Computed values

r2SCAN+U+rVV10 run on MoOBr2 (space group #71) finished: formation energy from the elements = -1.2 eV/atom
r2SCAN run on Zr-Pt-Au-Al compound Zr3Pt2AuAl3 (space group #189) finished: ω_p = 2.71 eV, square root of the mean-square Fermi velocity = 3.36 ×10⁵ m/s, interconnect figure of merit ρλ = 25.0 ×10⁻¹⁶ Ω m², smallest principal plasma frequency = 1.95 eV, ħω_p (max) = 3.79 eV, ρ × λ (best axis) = 12.9 ×10⁻¹⁶ Ω m²
r2SCAN+rVV10 run on C6H11NO2 (space group #14) finished: d_NN(H–O) = 0.98 Å, d_NN(H–N) = 1.03 Å, d_NN(C–H) = 1.09 Å, d_NN(C–O) = 1.25 Å
r2SCAN run on Sc6SiS4 (space group #63) finished: V_zz at the Si nucleus = 2.73 ×10²¹ V/m², Si quadrupolar asymmetry parameter η_Q = 0.76
r2SCAN + spin-orbit coupling run on Ta2FeB2 (tantalum iron boride) (space group #127) finished: orbital moment μ_L of Fe for spins parallel to the c axis = 0.093 μ_B, Fe orbital moment for magnetization along the a axis = 0.095 μ_B
r2SCAN+rVV10 run on SrZn3Sb3 (space group P63/m) finished: V_zz at the Sr nucleus = -2.73 ×10²¹ V/m², Sr quadrupolar asymmetry parameter η_Q = 0.00, Sr NQCC (absolute value) = 20.1 MHz, highest Sr NQR frequency = 3.36 MHz, V_zz at the Zn nucleus = 1.95 ×10²¹ V/m², Zn quadrupolar asymmetry parameter η_Q = 0.15
r2SCAN run on La2MgRh4Sb3 (space group P-4m2) finished: bulk modulus B = 119 GPa
r2SCAN run on Y-Pd-In compound Y2PdIn (space group #123) finished: formation energy from the elements = -0.8 eV/atom